Simulation summary

crystal  symmetry  functional  theoretical density [g/cm³]  mean nearest-neighbour (NN) spacing [Å]  unit cell dimension a [Å]  c-axis length [Å]  avg. NN distance at the Ta site (10 neighbors) [Å]
ZrTaNbSb  I4/mmm, No. 139  r²SCAN  10.18  2.962  5.095  12.23  2.989